1. loss of F⁻ from CoOF2 on gas-phase electron attachment to leave neutral CoOF: CCSD(T)//ωB97X-D3(BJ) (remark: not checked against measurements; some of this molecule's thresholds have a large triples correction) thermochemical onset at 0 K -0.51 eV